## TlMoO2(PO4) in Fddd, #70
r²SCAN results
separation between the self-trapped electron level and the bottom of the conduction band: 1.75 eV
self-trapping energy E_ST for electrons: 0.77 eV
Mo-site electron polaron level below the conduction band edge: 1.75 eV